DFT results

Cs2HgF4 (#139) by DFT (r2SCAN) -> conduction-band effective mass 0.65 m0
CsLiWO4 (#216) by DFT (r2SCAN) -> conduction-band effective mass 0.58 m0
Pb2AlSbO6 (#225) by r2SCAN+rVV10 -> conduction-band effective mass 0.37 m0
GaTeCl (#58) by r2SCAN+rVV10 -> conduction-band effective mass 0.47 m0